First-principles data

| formula | symmetry | case | functional | result |
|---|---|---|---|---|
| Cd3ZnS3Se | R3m | (10-10)-plane biaxial strain: +2.4% | PBEsol+D3 | strain-induced change in total energy 7.366 meV/atom; average in-plane stress (σxx + σyy)/2 (tensile > 0) 2.149 GPa |
| AuInO3 | C2/c | -3% biaxial strain in the (010) plane, other dimensions held | PBE | strain-induced change in total energy 18.03 meV/atom; average in-plane stress (σxx + σyy)/2 (tensile > 0) -6.803 GPa |
| VW4Si10 | I4/mmm | (100)-plane biaxial strain: +2% | PET-OMAD-S (machine-learned potential) | strain-induced change in total energy 14.50 meV/atom; average in-plane stress (σxx + σyy)/2 (tensile > 0) 8.481 GPa |
| h-BN | P63/mmc | +1.5% uniaxial strain along [1-100] | LDA | strain-induced change in total energy 5.285 meV/atom; applied uniaxial stress (σ > 0 for tension) 13.09 GPa |
| FeNi2 | Cmmm | (100)-plane biaxial strain: -1.5% | EAM (force field) | strain-induced change in total energy 6.373 meV/atom; average in-plane stress (σxx + σyy)/2 (tensile > 0) -7.046 GPa |
| CaZrO3 | P3m1 | (0001)-plane biaxial strain: -2% | PBE | strain-induced change in total energy 10.40 meV/atom; average in-plane stress (σxx + σyy)/2 (tensile > 0) -6.611 GPa |
| AgLaNCl | R3m | +2% biaxial strain in the (0001) plane | LDA | strain-induced change in total energy 6.725 meV/atom; average in-plane stress (σxx + σyy)/2 (tensile > 0) 2.778 GPa |
| tetragonal Cu2S | - | uniaxially strained by +1% along [110] | r²SCAN | strain-induced change in total energy 0.339 meV/atom; applied uniaxial stress (σ > 0 for tension) 0.761 GPa |
| Sn3SeTe2 | I4/mmm | shear strain of +3.6% between the [001] and [100] directions | PBEsol | strain-induced change in total energy 1.878 meV/atom; shear stress τ 0.514 GPa |
| Hf5S2Se8 | P-3m1 | -1.5% biaxial strain in the (0001) plane | PBE+D3(BJ) | strain-induced change in total energy 5.262 meV/atom; average in-plane stress (σxx + σyy)/2 (tensile > 0) -2.367 GPa |
| Li2VBiO6 | R3 | (0001)-plane biaxial strain: -1% | PET-OMAD-S (machine-learned potential) | strain-induced change in total energy 1.782 meV/atom; average in-plane stress (σxx + σyy)/2 (tensile > 0) -2.590 GPa |
| PbTiCl3I3 | - | 2D sheet, biaxial in-plane strain ε = -0.8% | PBEsol | strain-induced change in total energy 0.728 meV/atom; average in-plane stress (tensile positive) -0.121 N/m |